DFT results

We ran HSE06 on P_i migration in beta-Si3N4 (path: the lowest for long-range travel along one line, charge -1) (remark: not checked against measurements) and found that its migration barrier is 0.72 eV, its activation volume for migration (positive when the barrier increases with pressure) is -1.8 Å^3, its slope of migration energy vs. tensile biaxial strain in the (001) plane is 51 meV/%, its min. dE_m/dε over orientations (uniaxial stress ∥ [100], tensile ε > 0) is -61 meV/% and its maximum strain derivative of the migration barrier over orientations, uniaxial stress along [100] (tensile strain positive) is 107 meV/%.
We ran r²SCAN on antipolar orthorhombic Pbca ZrO2 with a titanium cation fraction of 9.38% (cell and ions relaxed to zero stress, single Zr29Ti3O64 SQS cell) (remark: not checked against measurements) and found that its energy referenced to the polar Pca21 structure is 1.8 meV per formula unit.
When a C atom (bonded to 3 H and C; one of 2 alike) of intact adsorbed acetylacetone (enol) on bare Cu(111) (coverage 1.14 per nm²) is calculated with r2SCAN ΔSCF on r2SCAN+rVV10 geometries (remark: its lab check passed, but had no case like this), the carbon 1s electron binding energy below the Fermi level after calibration against a single experimental peak is 285.01 eV.
We ran LAK on r2SCAN geometries on a Zn atom (bonded to 4 O; 3.18 Å from the defect) at interstitial H (charge -1; as H on metal; nearest metals Zn at 1.7 Å, Zn at 1.7 Å, Zn at 2.9 Å, In at 2.9 Å and Zn at 3.1 Å) in non-crystalline In-Zn oxide of metal composition In:Zn = 1:3 (remark: such values missed their lab check; a learned potential made the glass; usually not the lowest form at this charge) and found that its ⁶⁷Zn quadrupole coupling constant (C_Q) is 36.6 MHz.